{"formula": "cubic Co1 Fe1 Pd2", "sg": "F-43m", "case": "with the lattice vectors of FeCoNi2", "xc": "DFT (PBEsol)", "magnetic moment [μB/atom]": 1.23}
{"formula": "tetragonal Ba1 Ca1 O4 V1", "sg": "I4mm", "xc": "DFT (PBE)", "magnetic moment [μB/atom]": 0.12}
{"formula": "orthorhombic Eu3 Ge3 Ru2", "sg": "Cmcm", "xc": "PBE+U", "magnetic moment [μB/atom]": 2.68}
{"formula": "orthorhombic Ni3 Pd2", "sg": "Immm", "case": "opposite spins on successive (110) layers", "xc": "DFT (LDA)", "magnetic moment [μB/atom]": 0.00}